Computed values

SOGGA run on Bi4 Cd5 Sr1 [P-3m1, trigonal], -0.5% uniaxial strain along [11-20] finished: calculated band gap = 0.00 eV
DFT (LDA) run on nickel trialuminide [Pmmm, orthorhombic] finished: volume = 13.5 Å³/atom
BEEF-vdW run on Fe3 La1 Ta2 [P4/mmm, tetragonal], spins ferromagnetic (remark: doubtful: it includes the strain energy of another functional's geometry) finished: formation energy = 0.03 eV/atom
Stillinger-Weber (force field) run on Cd2 Hg4 S5 Se1 [P3m1, trigonal] finished: bulk modulus = 64 GPa
CHGNet 0.3.0 (machine-learned potential) run on UCo3 [R-3m], +1.5% biaxial strain in the (0001) plane finished: volume = 13.6 Å³/atom
r2SCAN+D3(BJ) run on Ag2 Cl6 Zr1 [R-3, rhombohedral] finished: bulk modulus = 23 GPa
WC run on YNiAu4 [F-43m] finished: calculated band gap = 0.00 eV
PBEsol+DMFT run on IrCoGa2 [P4/mmm] finished: largest lasting moment of a d shell in the paramagnet = 0.272 μB, largest instantaneous moment of a d shell = 1.388 μB, mass enhancement of the quasiparticles = 1.478
DFT (LDA) run on Sb1 Sc1 Se3, 2D slab, +1.6% biaxial strain in its plane finished: mean electron effective mass = 0.19 m_e
DFT-PBEsol run on Pb4 S2 Se3 Sn1 [R-3m, rhombohedral] finished: volume = 26.9 Å³/atom
MACE-MPA-0 (machine-learned potential) run on Hg2SiTe4 [I-42m] finished: formation energy = -0.14 eV/atom
HSE06+D3 run on Ca2 I6 Pb1 [P-31m, trigonal] finished: volume = 42.9 Å³/atom